Simulation summary

formula; space group; method; cell volume per atom [Å3/atom]
Ti3VO8; C2/m; DFT-PBEsol; 10